Calculated properties

tetragonal Mo1 Ta5 (110) surface [P4/mmm, tetragonal], 9.2 Å slab
functional: r2SCAN+SOC
remark: doubtful: it includes the strain energy of another functional's geometry
surface formation energy: 2.64 J/m²

MgZrSb [I4/mmm], (001) surface, 22.1 Å film
functional: rev-vdW-DF2
remark: doubtful: it includes the strain energy of another functional's geometry
surface formation energy: 0.69 J/m²

monoclinic Ni3 Se4 Te2 (110) surface [C2/m, monoclinic], 3.6 Å slab
functional: r2SCAN+rVV10
remark: doubtful: it includes the strain energy of another functional's geometry
surface formation energy: 0.68 J/m²

tetragonal Ag1 Al3 Y4 (110) surface [P4/mmm, tetragonal], 5.0 Å slab
functional: HSE06
remark: doubtful: it includes the strain energy of another functional's geometry
surface formation energy: 1.11 J/m²

tetragonal Cr4 V5 (110) surface [I4/mmm, tetragonal], 18.4 Å slab
functional: HSE06
remark: doubtful: it includes the strain energy of another functional's geometry
surface formation energy: 3.09 J/m²

orthorhombic Bi1 Cu1 O3 (100) surface [Pnma, orthorhombic], 13.2 Å slab
functional: HISS
remark: doubtful: it includes the strain energy of another functional's geometry
surface formation energy: 0.51 J/m²

tetragonal titanium aluminide (001) surface [I41/amd, tetragonal], 6.6 Å slab
functional: PET-MAD-S 1.6 (machine-learned potential)
surface formation energy: 1.71 J/m²

tetragonal Co2 In1 Ti2 (101) surface [P4/mbm, tetragonal], 10.7 Å slab
functional: SevenNet-0 (machine-learned potential)
surface formation energy: 1.50 J/m²